Computed values

Compound & Symmetry & Method & Remark & Magnetization M [μ_B/atom] \\
\hline
Ga₂SiTe₅ & #59 & r²SCAN+rVV10 & - & 0.0 \\
AlTiS3 & P-1 & r²SCAN+rVV10 & the magnetic order is undecided & 0.0 \\
RuOs3O8 & Immm & DFT (r2SCAN) & - & 0.0 \\
Mn₈Si & #139 & DFT (r2SCAN) & - & 0.0 \\
Lu₂NiIn₂Sn₄ & #65 & DFT (r2SCAN) & - & 0.0 \\
LiZrON & #59 & r²SCAN+rVV10 & - & 0.0 \\
Mn₃As₂ & #12 & r²SCAN+rVV10 & the magnetic order is undecided & 0.8 \\
Cr3Pd & Cmmm & DFT (r2SCAN) & - & 0.0 \\